Compound & Symmetry & System & Functional & Remark & Result \\
\hline
GaN & P63mc & interstitial H at the threading edge (a-type) dislocation, Burgers vector 1/3⟨11-20⟩, line along [0001], glide plane (1-100), core structure: 5/7 ring, one defect per 10.4 Å of line & dielectric-dependent r2SCAN hybrid on r2SCAN geometries & the same calculation in r2SCAN missed its lab check in Si & binding energy to the dislocation, positive if they attract, Fermi level 51% of the way up the gap, charge 0 at the core and +1 in the bulk 2.71 eV \\
aluminum (Al) & Fm-3m, #225 & vanadium replacing aluminum at the pure edge (1/2)⟨110⟩ dislocation, dislocation with b = 1/2⟨110⟩ lying along ⟨112⟩ in the (111) slip plane, defect–image distance 9.8 Å along the line & RPBE on PBEsol geometries & the same calculation in r2SCAN missed its lab check; only the best place tried, as it's hardly bound or is repelled & defect–dislocation binding energy, positive for attraction 0.00 eV \\